First-principles data

compound	symmetry	system	method	remark	result
monoclinic Ag4CuCd	C2/m, No. 12	-	PBEsol	-	lowest optical phonon at the zone centre (negative if imaginary) 64.82 cm⁻¹
tetragonal Ba2SbBr	P4/mmm, No. 123	-	SOGGA	-	bulk modulus 29 GPa
Cu3SbTe2S2	Cmm2	-	LDA	-	volume 22 Å³ per atom
cubic Al2Y6N	Fm-3m, No. 225	-	LAK	-	formation energy -0.6 eV per atom
tetragonal RhV8	I4/mmm, No. 139	-	MS-PBEl	-	density of states within about 0.2 eV of the Fermi level 1.140 states/eV per atom
monoclinic SiC3O8	C2, No. 5	-	r2SCAN	-	hole mass (harmonic mean over directions) 1.784 m_e; shear modulus (Hill average) 97.02 GPa; Young's modulus (Hill average) 218.4 GPa; highest zone-centre vibration of the computed cell 1250 cm⁻¹; energy of mixing from SiO2 and CO2 in the P41212 structure 33.09 meV/atom; Poisson's ratio (Hill average) 0.126
monoclinic Al3InN3As	Pm, No. 6	at a pressure of 8 GPa	r2SCAN	-	longest distance from In to its first shell of neighbours 2.479 Å; change in volume -5.059 %
Sr2PdCu	R3m	-2% biaxial strain in the (11-20) plane	CHGNet 0.3.0 (machine-learned potential)	without LO-TO splitting	highest zone-center phonon 154 cm⁻¹
rhombohedral Bi4Rh4Se3S	R3, No. 146	-	AM05	doubtful: it includes the strain energy of another functional's geometry	energy of mixing from RhBiSe and RhBiS in the P213 structure 6.602 meV/atom
trigonal Rh2Ru7	P-31m, No. 162	-	MACE-MPA-0 (machine-learned potential)	-	lowest optical phonon at the zone centre (negative if imaginary) 100.5 cm⁻¹
tetragonal Sn2RuNiLa	I-4m2, No. 119	-	PBEsol	-	phonon-limited resistivity at 300 K 43 μΩ cm
monoclinic CdZn2CoMg2	C2/m, No. 12	-	r2SCAN	-	volume 17 Å³ per atom
tetragonal SnMgK2Se4	I-4, No. 82	-	HSE06	-	theoretical band gap 2.8 eV
tetragonal In4BaGe2Si	P4/mmm, No. 123	with the lattice vectors of BaMg4Ge2Si	PBEsol	-	density of states within about 0.2 eV of the Fermi level 0.530 states/eV per atom
cubic ZnBe3Se4	P-43m, No. 215	at a pressure of 2.5 GPa	HSE06	-	lowest optical phonon at the zone centre (negative if imaginary) 105.4 cm⁻¹
tetragonal NbGaSr2O6	I4/m, No. 87	-	HSE06	without LO-TO splitting	highest zone-center phonon 851 cm⁻¹